Compound & Case & Functional & Remark & Result \\
\hline
Ga–Sc co-doped polar o-phase Hf$_{0.5}$Zr$_{0.5}$O$_{2}$ (Pca2_1) with Ga on 6.25% and Sc on 6.25% of cation sites, compensated by vacancies on 3.12% of O sites & σ = 0, single SQS configuration, Hf$_{14}$Zr$_{14}$Ga$_{2}$Sc$_{2}$O$_{62}$ & DFT (LDA) & a more distorted form of the stress-free polar phase is lower & mean static permittivity (at fixed strain) 25.2; static permittivity along the long axis a (at fixed strain) 20.5; static permittivity along b (at fixed strain) 24.4; static permittivity along the polar axis c (at fixed strain) 30.8 \\
HfO$_{2}$ with the monoclinic P21/c structure, Gd acceptors on 6.25% of the cation sublattice, O-site vacancies (1.56%) providing charge compensation & epitaxial constraint: polar phase (111), biaxial strain +3%, orientation of lowest energy for this phase, 1 SQS, Hf$_{30}$Gd$_{2}$O$_{63}$ & DFT (r2SCAN) & not checked against measurements & mean static permittivity (at fixed strain) 18.7; static permittivity normal to the film (at fixed strain, with its long axis at about 55° to the film's normal, its twofold axis at about 55° to the film's normal and the normal within its obtuse angle) 18.7; mean optical permittivity 4.59; lowest principal static permittivity (at fixed strain) 15.3; middle principal static permittivity (at fixed strain) 19.5; highest principal static permittivity (at fixed strain) 21.2 \\
polar orthorhombic (Pca21) Hf0.5Zr0.5O2 with Ge on 3.12% of the cation sites & stress-free, one quasi-random Zr16Hf15GeO64 cell & DFT (PBEsol) & - & mean static permittivity (at fixed strain) 24.5; static permittivity along the long axis a (at fixed strain) 21.0; static permittivity along b (at fixed strain) 27.0; static permittivity along the polar axis c (at fixed strain) 25.5 \\
Hf$_{0.5}$Zr$_{0.5}$O$_{2}$ with the monoclinic P21/c structure, Gd acceptors on 6.25% of the cation sublattice, O-site vacancies (1.56%) providing charge compensation & epitaxial constraint: polar phase (111), biaxial strain +3%, orientation of lowest energy for this phase, 1 SQS, Hf$_{15}$Zr$_{15}$Gd$_{2}$O$_{63}$ & DFT (PBEsol) & not checked against measurements & mean static permittivity (at fixed strain) 20.5; static permittivity normal to the film (at fixed strain, with its long axis at about 55° to the film's normal, its twofold axis at about 55° to the film's normal and the normal within its obtuse angle) 20.4; mean optical permittivity 5.17; lowest principal static permittivity (at fixed strain) 16.9; middle principal static permittivity (at fixed strain) 21.6; highest principal static permittivity (at fixed strain) 23.0 \\
tetragonal (P42/nmc) Hf0.5Zr0.5O2 with Zn on 3.12% of the cation sites and compensating vacancies on 1.56% of the O sites & clamped to the polar phase's (001) plane at -2% biaxial strain, in its own lowest orientation, one quasi-random Zr16Hf15ZnO63 cell & DFT (PBEsol) & the same calculation in r2SCAN+rVV10 missed its lab check; functionals disagree widely & mean static permittivity (at fixed strain) 51.6; static permittivity normal to the film (at fixed strain, with its fourfold axis along the film's normal) 20.1; lowest principal static permittivity (at fixed strain) 20.1; middle principal static permittivity (at fixed strain) 56.4; highest principal static permittivity (at fixed strain) 78.2 \\
rutile cell of 8 TiO$_{2}$ formula units in which 1 Er and 1 Ta occupy Ti sites & lowest-energy config. found, zero-stress cell, s.g. Cm, ideal-rutile axes a ≤ b, monodomain, const. strain, 0 K & r²SCAN+rVV10 with PBEsol's Born charges and ε∞ & this method missed its lab check; a very soft mode makes the permittivity uncertain along one axis; the cell is polar, so this may be a frozen ferroelectric's response; undoped rutile TiO2 comes out much too soft & mean static permittivity 180; static permittivity along a 218; static permittivity along b 218; static permittivity along c 105 \\
tetragonal (P42/nmc) ZrO$_{2}$:Ca with Ca at a cation-site fraction of 3.12% and compensating V_O at an O-site fraction of 1.56% & epitaxial constraint: polar phase (111), biaxial strain -2%, orientation of lowest energy for this phase, 1 SQS, Zr$_{31}$CaO$_{63}$ & r²SCAN+rVV10 & this method missed its lab check; functionals disagree widely & mean static permittivity (at fixed strain) 43.6; static permittivity normal to the film (at fixed strain, with its fourfold axis at about 55° to the film's normal) 58.3; lowest principal static permittivity (at fixed strain) 19.6; middle principal static permittivity (at fixed strain) 38.1; highest principal static permittivity (at fixed strain) 73.1 \\
Al–Sc co-doped polar o-phase HfO$_{2}$ (Pca2_1) with Al on 6.25% and Sc on 6.25% of cation sites, compensated by vacancies on 3.12% of O sites & σ = 0, single SQS configuration, Hf$_{28}$Al$_{2}$Sc$_{2}$O$_{62}$ & r²SCAN+rVV10 & - & mean static permittivity (at fixed strain) 31.0; static permittivity along the long axis a (at fixed strain) 19.6; static permittivity along b (at fixed strain) 27.5; static permittivity along the polar axis c (at fixed strain) 46.0 \\
Hf$_{0.5}$Zr$_{0.5}$O$_{2}$ with the monoclinic P21/c structure and 3.12% cationic substitution by Si & σ = 0, single SQS configuration, Zr$_{16}$Hf$_{15}$SiO$_{64}$ & DFT (LDA) & - & mean static permittivity (at fixed strain) 18.9; lowest principal static permittivity (at fixed strain) 15.8; middle principal static permittivity (at fixed strain) 19.1; highest principal static permittivity (at fixed strain) 21.7 \\
HfO$_{2}$ with the monoclinic P21/c structure and 6.25% cationic substitution by Ti & σ = 0, single SQS configuration, Hf$_{30}$Ti$_{2}$O$_{64}$ & DFT (LDA) & - & mean static permittivity (at fixed strain) 18.5; lowest principal static permittivity (at fixed strain) 14.8; middle principal static permittivity (at fixed strain) 19.3; highest principal static permittivity (at fixed strain) 21.5 \\
12-formula-unit anatase TiO$_{2}$ cell containing 1 Be_Ti and 1 oxygen vacancy (V_O) & lowest-energy configuration found, relaxed at zero stress, space group Cm, ideal anatase axes a ≤ b, single domain, clamped, 0 K & DFT (PBEsol) & the same calculation in r2SCAN+rVV10 missed its lab check & mean static permittivity 37.8; static permittivity along a 49.3; static permittivity along b 39.5; static permittivity along c 24.8 \\
tetragonal Hf$_{0.5}$Zr$_{0.5}$O$_{2}$ (P42/nmc) whose cation sites are 3.12% La and 3.12% Y and whose O sites are 1.56% vacant for charge compensation & σ = 0, single SQS configuration, Hf$_{15}$Zr$_{15}$LaYO$_{63}$ & DFT (r2SCAN) & the same calculation in r2SCAN+rVV10 missed its lab check; the tetragonal cell is distorted, and is tetragonal only on average; the cell is held, and may deform if free; linear only in small fields & mean static permittivity (at fixed strain) 42.0; lowest principal static permittivity (at fixed strain) 20.8; middle principal static permittivity (at fixed strain) 48.9; highest principal static permittivity (at fixed strain) 56.3 \\